Calculated properties

We ran vdW-DF2 on CuBaP in P6̄m2 and found that its volume is 25.6 A^3/atom. When Hg₂Au₃ in I4/mmm is calculated with r²SCAN, the volume is 19.1 A^3/atom. We ran HSE06 on SnMg₃O in Pm3̄m and found that its volume is 16.4 A^3/atom. When Zn₃Pd₂Sc in P4mm is calculated with r²SCAN, the volume is 15.4 A^3/atom. We ran r²SCAN+SOC on InHg₂AgS₄ in I4̄2m and found that its volume is 25.2 A^3/atom. When PbRhNb in F4̄3m is calculated with HSE06, the volume is 20.0 A^3/atom. When AlHg₂CuSe₄ in I4̄2m is calculated with HSE06, the volume is 25.5 A^3/atom. When CuMoV₂ in P4/mmm is calculated with r²SCAN+SOC, the volume is 13.4 A^3/atom.